We ran DFT-r2SCAN on gallium on the aluminum sublattice at a threading mixed dislocation with b = 1/3⟨11-23⟩ in aluminium nitride in #186 (Burgers vector b = 1/3⟨11-23⟩, ξ ∥ [0001], glide plane (1-100), most stable core structure found, defect spacing of 10.0 Å along the dislocation line) (remark: this method missed its lab check in Si; may not be converged with the cell's size) and found that its binding energy to the dislocation (positive if they attract, Fermi level 0.9 eV above the valence band) is 0.30 eV and its binding energy to the dislocation (positive if they attract, Fermi level 3.58 eV above the valence band) is 1.75 eV.
When interstitial Cl at the 60° dislocation with Burgers vector b = 1/2⟨110⟩ in iridium in #225 (b = 1/2⟨110⟩, ξ ∥ ⟨110⟩, (111) glide plane, defect repeated periodically every 8.1 Å along the line) is calculated with r2SCAN on PBEsol geometries (remark: this method missed its lab check in other metals), the binding energy to the dislocation (positive if they attract) is 5.94 eV.
When As on Si's site at the C core of the basal 30° Shockley partial in SiC in P63mc (4H polytype, Burgers vector 1/3⟨1-100⟩, line along ⟨11-20⟩, glide plane (0001), core structure: glide set, with its core atoms paired along the line, one defect per 12.3 Å of line) is calculated with DFT-r2SCAN (remark: this method missed its lab check in Si), the binding energy to the dislocation (positive if they attract, Fermi level 0.44 eV above the valence band) is 0.22 eV and the binding energy to the dislocation (positive if they attract, Fermi level 1.85 eV above the valence band) is 1.19 eV.
We ran HSE06 on r2SCAN geometries on Li_i at the mixed-type threading dislocation (b = a+c) in gallium mononitride in #186 (Burgers vector b = 1/3⟨11-23⟩, ξ ∥ [0001], glide plane (1-100), most stable core structure found, defect spacing of 10.4 Å along the dislocation line) (remark: the same calculation in r2SCAN missed its lab check in Si; may not be converged with the cell's size; the clean core glided as it trapped holes) and found that its binding energy to the dislocation (positive if they attract, Fermi level 1 eV above the valence band) is 1.68 eV and its binding energy to the dislocation (positive if they attract, Fermi level 2.79 eV above the valence band) is 3.04 eV.
We ran RPBE on PBEsol geometries on interstitial O at the ⟨100⟩ edge dislocation in Mo in Im-3m (Burgers vector ⟨100⟩, line along ⟨011⟩, glide plane (011), one defect per 8.9 Å of line) (remark: the same calculation in r2SCAN missed its lab check in other metals) and found that its binding energy to the dislocation (positive if they attract) is 3.18 eV.
When Nb-site Si impurity at the screw dislocation (b = 1/2⟨111⟩) in columbium in #229 (b = 1/2⟨111⟩, ξ ∥ ⟨111⟩, defect repeated periodically every 8.5 Å along the line) is calculated with r2SCAN on PBEsol geometries (remark: this method missed its lab check in other metals), the binding energy to the dislocation (positive if they attract) is 0.25 eV.
When sulfur on the arsenic sublattice at the As-core Lomer dislocation in gallium monoarsenide in #216 (Burgers vector 1/2⟨110⟩, line along ⟨110⟩, glide plane (001), core structure: 5/7 ring, one defect per 16.0 Å of line) is calculated with HSE06 on r2SCAN geometries (remark: the same calculation in r2SCAN missed its lab check in Si; includes the potential of a charged line, which depends on the cell; the crystal between the cell's cores is strongly sheared), the binding energy to the dislocation (positive if they attract, charge +1) is 0.39 eV.
When Si-site Ga impurity at the 90-degree Shockley partial dislocation in elemental silicon in #227 (Burgers vector 1/6⟨112⟩, line along ⟨110⟩, glide plane (111), core structure: glide set, with the single-period reconstruction, one defect per 15.4 Å of line) is calculated with DFT-r2SCAN (remark: this method missed its lab check), the binding energy to the dislocation (positive if they attract, charge -1) is 0.35 eV.
We ran RPBE on PBEsol geometries on P_Al at the 1/2⟨110⟩ edge dislocation in aluminium in #225 (b = 1/2⟨110⟩, ξ ∥ ⟨112⟩, (111) glide plane, defect repeated periodically every 9.8 Å along the line) (remark: the same calculation in r2SCAN missed its lab check) and found that its binding energy to the dislocation (positive if they attract) is 0.36 eV.
We ran r2SCAN on PBEsol geometries on In_Cu at the 1/2⟨110⟩ edge dislocation in copper in #225 (b = 1/2⟨110⟩, ξ ∥ ⟨112⟩, (111) glide plane, defect repeated periodically every 8.7 Å along the line) (remark: this method missed its lab check) and found that its binding energy to the dislocation (positive if they attract) is 0.44 eV.
When P_Ta at the 1/2⟨111⟩ edge dislocation in elemental tantalum in #229 (b = 1/2⟨111⟩, ξ ∥ ⟨112⟩, (110) glide plane, defect repeated periodically every 8.0 Å along the line) is calculated with DFT-PBEsol (remark: the same calculation in r2SCAN missed its lab check), the binding energy to the dislocation (positive if they attract) is 1.47 eV.
We ran r2SCAN on PBEsol geometries on Ar on Ru's site at the prismatic ⟨a⟩ edge dislocation in Ru in P63/mmc (Burgers vector 1/3⟨11-20⟩, line along [0001], glide plane (1-100), one defect per 8.5 Å of line) (remark: this method missed its lab check in other metals) and found that its binding energy to the dislocation (positive if they attract) is 3.77 eV.
When Ru on W's site at the 1/2⟨111⟩ 71° mixed dislocation in W in Im-3m (Burgers vector 1/2⟨111⟩, line along ⟨111⟩, glide plane (110), one defect per 8.2 Å of line) is calculated with RPBE on PBEsol geometries (remark: the same calculation in r2SCAN missed its lab check), the binding energy to the dislocation (positive if they attract) is 1.04 eV.
We ran RPBE on PBEsol geometries on Ta_Rh at the 1/2⟨110⟩ edge dislocation in elemental rhodium in #225 (b = 1/2⟨110⟩, ξ ∥ ⟨112⟩, (111) glide plane, defect repeated periodically every 9.3 Å along the line) (remark: the same calculation in r2SCAN missed its lab check in other metals) and found that its binding energy to the dislocation (positive if they attract) is 0.39 eV.
When chromium on the titanium site at the prism-plane a-type edge dislocation in titanium in #194 (b = 1/3⟨11-20⟩, line direction [0001], slip plane (1-100), one defect per 9.2 Å of dislocation line) is calculated with DFT-PBEsol (remark: the same calculation in r2SCAN missed its lab check in other metals), the binding energy to the dislocation (positive if they attract) is 0.78 eV.
When In on P's site at the P core of the perfect 60° dislocation in InP in F-43m (Burgers vector 1/2⟨110⟩, line along ⟨110⟩, glide plane (111), core structure: glide set, with a 5/7 ring and a single period, one defect per 16.7 Å of line) is calculated with HSE06 on r2SCAN geometries (remark: the same calculation in r2SCAN missed its lab check in Si; includes the potential of a charged line, which depends on the cell), the binding energy to the dislocation (positive if they attract, Fermi level 63% of the way up the gap, charge +2 at the core and 0 in the bulk) is 2.94 eV, the binding energy to the dislocation (positive if they attract, charge +2) is 3.74 eV and the binding energy to the dislocation (positive if they attract, charge +1) is 2.95 eV.
When Si on Co's site at the prismatic ⟨a⟩ edge dislocation in Co in P63/mmc (Burgers vector 1/3⟨11-20⟩, line along [0001], glide plane (1-100), one defect per 8.2 Å of line) is calculated with r2SCAN on RPBE geometries (remark: this method missed its lab check in other metals; this method wrongly puts fcc cobalt below hcp), the binding energy to the dislocation (positive if they attract) is 0.30 eV.
We ran dielectric-dependent r2SCAN hybrid on r2SCAN geometries on undissociated screw dislocation with interstitial H at its core, in germanium in #227 (Burgers vector 1/2⟨110⟩, line along ⟨110⟩, core structure: glide set, reconstructed with a double period, one defect per 16.1 Å of line) (remark: the same calculation in r2SCAN missed its lab check in Si; an electronic state is unsure) and found that its binding energy to the dislocation (positive if they attract, Fermi level 48% of the way up the gap, charge 0 at the core and +1 in the bulk) is 0.88 eV.
When indium on the zinc sublattice at a threading mixed dislocation with b = 1/3⟨11-23⟩ in zinc monoxide in #186 (Burgers vector b = 1/3⟨11-23⟩, ξ ∥ [0001], glide plane (1-100), most stable core structure found, defect spacing of 10.4 Å along the dislocation line) is calculated with HSE06 on r2SCAN geometries (remark: the same calculation in r2SCAN missed its lab check in Si; may not be converged with the cell's size), the binding energy to the dislocation (positive if they attract, Fermi level 0.14 eV above the valence band) is 0.73 eV and the binding energy to the dislocation (positive if they attract, Fermi level 2.45 eV above the valence band) is 0.73 eV.
When tungsten replacing gold at the 60-degree (1/2)⟨110⟩ dislocation in gold in #225 (b = 1/2⟨110⟩, ξ ∥ ⟨110⟩, (111) glide plane, defect repeated periodically every 8.7 Å along the line) is calculated with DFT-PBEsol (remark: the same calculation in r2SCAN missed its lab check in other metals; only the best place tried, as it's hardly bound or is repelled), the binding energy to the dislocation (positive if they attract) is -0.02 eV.